Simulation summary

formula, symmetry, theory, G_H [GPa], Hill-averaged Young's modulus [GPa], elastic stiffness c11 [GPa], elastic stiffness c12 [GPa], elastic stiffness c13 [GPa], elastic stiffness c33 [GPa]
AuAg₃In, "R3m, no. 160", SevenNet-l3i5 (machine-learned potential), 7.64, 22.18, 86.09, 77.18, 65.54, 106.6